Within HSE06 hybrid DFT, Ir$_3$MoTi$_4$ in I4/mmm, #139 (remark: doubtful: it includes the strain energy of another functional's geometry) is found to have a formation energy from the elements of -0.94 eV atom⁻¹. Within HSE06 hybrid DFT, ordered Mg$_{0.4}$Cd$_{0.4}$Zn$_{0.2}$S in Cm, #8 is found to have a formation energy from the elements of -1.13 eV atom⁻¹. MoS$_3$SeTi in P3m1, #156 was studied in GFN1-xTB (tight binding) (remark: doubtful: it relaxed to a cell whose proportions differ from the given one's by over 8%), where its N(E) within ~0.2 eV of E$_F$ equals 0.686 states/eV per atom. CdS$_2$Sn in P$\bar{3}$m1, #164 (lattice parameters set to SnHgS$_2$ values) was studied in rSCAN, where its N(E) within ~0.2 eV of E$_F$ equals 0.207 states/eV per atom and its mean magnitude of the group velocity on the Fermi surface equals 4.117 10⁵ m/s. CoF$_6$Rb in R$\bar{3}$m, #166 was studied in PET-OMat-S (machine-learned potential), where its mean atomic volume equals 16.5 Å^3/atom. ordered Sr$_{0.5}$Ca$_{0.5}$CO$_3$ in R$\bar{3}$, #148 was studied in MACE-MPA-0 (machine-learned potential), where its Voigt–Reuss–Hill shear modulus equals 26.99 GPa, its polycrystalline Young's modulus (Hill) equals 71.55 GPa, its highest phonon frequency at q = 0 for the cell used in the calculation equals 1397 cm-1, its VRH Poisson's ratio equals 0.325, its isotropic aggregate V$_P$ equals 5.882 km/s and its v$_t$ (polycrystal) equals 2.993 km/s. Within HISS, Al$_2$CFe$_2$La$_2$ in C2/m, #12 is found to have a mean atomic volume of 19.0 Å^3/atom. Within DFT-LDA, Al$_2$Ca$_3$S$_6$ in R3, #146 is found to have an electron effective mass of 0.38 m_0. Within DFT (PBEsol), Ga$_3$GeIn$_2$ in Pm, #6 (remark: doubtful: the differences between the cells may be largely numerical noise or rounding) is found to have a highest phonon frequency at q = 0 for the cell used in the calculation of 147.0 cm-1. GeMgN$_2$ in I$\bar{4}$2d, #122 was studied in HSE06+BSE, where its index of refraction at 589 nm (excitons included) equals 2.314. Cs$_2$O$_3$Sn$_2$ in R$\bar{3}$m, #166 was studied in r2SCAN meta-GGA, where its formation energy from the elements equals -1.56 eV atom⁻¹. Within DFT (PBEsol), GaMn$_2$W in Fm$\bar{3}$m, #225 (remark: without LO-TO splitting) is found to have a highest Γ-point phonon frequency of 277 cm-1. anti-CdI2-type CTa$_2$ (sheared by +3.6% between the [11$\bar{2}$0] and [1$\bar{1}$00] axes) was studied in MACE-MPA-0 (machine-learned potential) (remark: without LO-TO splitting), where its highest Γ-point phonon frequency equals 592 cm-1. Within r2SCAN-L, Se$_2$TeZn$_3$ in P3m1, #156 is found to have a formation energy from the elements of -0.68 eV atom⁻¹. Within r2SCAN meta-GGA, ordered TiIn$_{0.2}$Al$_{0.8}$ in P4/mmm, #123 is found to have a N(E) within ~0.2 eV of E$_F$ of 0.787 states/eV per atom. Within PET-OMAD-S+D3(BJ) (machine-learned potential), ordered In$_{0.25}$Al$_{0.75}$P$_{0.25}$Sb$_{0.75}$ in R3m, #160 (-3% uniaxial deformation along [11$\bar{2}$0]) is found to have a ΔE vs. the undeformed cell of 5.935 meV/atom and a uniaxial stress (+ tensile, − compressive) of -2.325 GPa.